DFT results

* tetragonal Sr2InTaO6 (I4/m, no. 87): DFT-r2SCAN ρ 7.01 g/cm³, energy relative to the most stable decomposition products 7 meV atom⁻¹, cohesive energy Ec 6.07 eV/atom
* SrB4O7 (C2): DFT-r2SCAN ρ 3.98 g/cm³, energy relative to the most stable decomposition products 9 meV atom⁻¹, cohesive energy Ec 6.68 eV/atom; vs experimental value: SrB4O7 (orthorhombic, Pmn21): density = 4.01 g/cm³ (single crystal)
* SrCaAu2Si2 (P-6m2): DFT-r2SCAN ρ 6.92 g/cm³, cohesive energy Ec 4.05 eV/atom, electronic density of states at the Fermi level N(EF) 0.46 per eV per atom
* tetragonal MgGa2Te4 (I-42m, no. 121): r2SCAN+rVV10 ρ 5.05 g/cm³, cohesive energy Ec 3.11 eV/atom
* tetragonal I (I4/mmm, no. 139): r2SCAN+D3 ρ 5.44 g/cm³, energy relative to the most stable decomposition products 131 meV atom⁻¹, electronic density of states at the Fermi level N(EF) 0.46 per eV per atom; vs experimental value: I (orthorhombic, Cmce): density = 4.94 g/cm³ (293 K)
* rhombohedral Ca2N3 (R-3m, no. 166): DFT-PBE ρ 2.52 g/cm³, energy relative to the most stable decomposition products 5 meV atom⁻¹, cohesive energy Ec 4.51 eV/atom, electronic density of states at the Fermi level N(EF) 0.46 per eV per atom
* hexagonal RhTeI (P63mc, no. 186): r2SCAN+rVV10 ρ 7.13 g/cm³, cohesive energy Ec 3.66 eV/atom
* CuCrO2 (P63/mmc): r2SCAN+U ρ 5.62 g/cm³, energy relative to the most stable decomposition products -52 meV atom⁻¹
* tetragonal BaCrS2 (P4/nmm, no. 129): DFT-r2SCAN ρ 4.32 g/cm³, energy relative to the most stable decomposition products 15 meV atom⁻¹, cohesive energy Ec 4.50 eV/atom, electronic density of states at the Fermi level N(EF) 0.10 per eV per atom
* CaMnSi (P4/nmm): DFT-PBE ρ 3.40 g/cm³, energy relative to the most stable decomposition products 45 meV atom⁻¹, cohesive energy Ec 3.83 eV/atom, electronic density of states at the Fermi level N(EF) 0.40 per eV per atom
* rhombohedral BaCo(CO3)2 (R-3, no. 148): DFT-r2SCAN ρ 4.26 g/cm³, cohesive energy Ec 5.79 eV/atom
* rhombohedral NiPoF6 (R-3, no. 148): r2SCAN+U ρ 5.50 g/cm³, energy relative to the most stable decomposition products 38 meV atom⁻¹